DFT results

[B2GP-PLYP-D3(BJ)//ωB97X-D3(BJ)] gas-phase dissociation GaH3(SMe2) → GaH2(SMe2) + H (remark: not checked against measurements): BDE at 0 K = 3.43 eV
[B2GP-PLYP-D3(BJ)//ωB97X-D3(BJ)] removal of CH3 from gaseous CH3OO to leave O2, parent molecule: methylperoxyl radical (remark: not checked against measurements): BDE at 0 K = 1.14 eV
[PBE0-D3(BJ)//ωB97X-D3(BJ)] gas-phase dissociation MoOCl(OMe) → MoO(OMe) + Cl (remark: not checked against measurements): BDE at 0 K = 4.29 eV
[PBE0-D3(BJ)//ωB97X-D3(BJ)] reaction H3PO3(g) → PO(OH)2(g) + H(g), parent molecule: phosphonic acid (remark: not checked against measurements): BDE at 0 K = 3.76 eV
[r²SCAN-D4//ωB97X-D3(BJ)] reaction TaCl2Br(g) → TaCl2(g) + Br(g) (remark: not checked against measurements; a ground state's spin is unsure): BDE at 0 K = 4.16 eV
[B2GP-PLYP-D3(BJ)//ωB97X-D3(BJ)] removal of PF3 from gaseous Ir(PF3)2 to leave Ir(PF3) (remark: not checked against measurements): BDE at 0 K = 1.64 eV
[r²SCAN-D4//ωB97X-D3(BJ)] gas-phase dissociation Mo(MeCp)(CO) → Mo(CO) + MeCp (remark: not checked against measurements; a ground state's spin is unsure): BDE at 0 K = 3.79 eV
[r²SCAN-D4//ωB97X-D3(BJ)] reaction ZrHF3(g) → ZrHF2(g) + F(g) (remark: not checked against measurements): BDE at 0 K = 6.84 eV
[CCSD(T)//ωB97X-D3(BJ)] reaction SiOClBr(g) → SiClBr(g) + O(g) (remark: not checked against measurements): BDE at 0 K = 5.46 eV
[r²SCAN-D4//ωB97X-D3(BJ)] gas-phase dissociation SnEt2Cl → SnEt2 + Cl (remark: not checked against measurements): BDE at 0 K = 3.28 eV
[B2GP-PLYP-D3(BJ)//ωB97X-D3(BJ)] gas-phase dissociation PMe2(NHMe) → PMe(NHMe) + CH3 (remark: not checked against measurements): BDE at 0 K = 2.83 eV
[CCSD(T)//ωB97X-D3(BJ)] the gas-phase dissociation SiMe3(OH) → SiMe3 + OH (remark: not checked against measurements): BDE at 0 K = 5.62 eV
[B2GP-PLYP-D3(BJ)//ωB97X-D3(BJ)] reaction CF2ClBr(g) → CF2Cl(g) + Br(g) (remark: not checked against measurements): BDE at 0 K = 2.65 eV
[ωB97M-V//ωB97X-D3(BJ)] the gas-phase dissociation Se(OH)(OiPr) → Se(OH) + OiPr (remark: not checked against measurements): BDE at 0 K = 2.46 eV
[PBE0-D3(BJ)//ωB97X-D3(BJ)] removal of CH3 from gaseous C2H5Br to leave CH2Br, parent molecule: bromoethane (remark: not checked against measurements): BDE at 0 K = 3.73 eV
[ωB97M-V//ωB97X-D3(BJ)] gas-phase dissociation Zn(EtCp) → Zn + EtCp (remark: not checked against measurements): BDE at 0 K = 0.55 eV
[ωB97M-V//ωB97X-D3(BJ)] the gas-phase dissociation SeH → Se + H (remark: not checked against measurements): BDE at 0 K = 3.20 eV
[PBE0-D3(BJ)//ωB97X-D3(BJ)] gas-phase dissociation GaH(OtBu) → Ga(OtBu) + H (remark: not checked against measurements): BDE at 0 K = 1.05 eV
[ωB97M-V//ωB97X-D3(BJ)] the gas-phase dissociation HfCl3(OiPr) → HfCl2(OiPr) + Cl (remark: not checked against measurements): BDE at 0 K = 5.32 eV
[CCSD(T)//ωB97X-D3(BJ)] removal of one hydrogen atom from a free CHF=CF molecule to leave C2F2, parent molecule: 1,2-difluorovinyl radical (remark: not checked against measurements): BDE at 0 K = 2.69 eV
[PBE0-D3(BJ)//ωB97X-D3(BJ)] the gas-phase dissociation AuMe(PH3) → Au(PH3) + CH3 (remark: not checked against measurements): BDE at 0 K = 3.15 eV
[CCSD(T)//ωB97X-D3(BJ)] gas-phase dissociation Hacnac → CH3C(O)CHC(CH3)NH + CH3, parent molecule: 4-methylamino-3-penten-2-one (remark: not checked against measurements): BDE at 0 K = 3.30 eV
[PBE0-D3(BJ)//ωB97X-D3(BJ)] gas-phase dissociation EtNH2 → CH2NH2 + CH3, parent molecule: ethylamine (remark: not checked against measurements): BDE at 0 K = 3.37 eV
[ωB97M-V//ωB97X-D3(BJ)] gas-phase dissociation (SiMeCl2)2 → CH3SiClSiCl2CH3 + Cl, parent molecule: 1,1,2,2-tetrachloro-1,2-dimethyldisilane (remark: not checked against measurements): BDE at 0 K = 4.79 eV